Computed values

- LiC$_2$O$_2$ (C2/m): hybrid DFT (HSE06) average volume per atom 11.3 Å³ per atom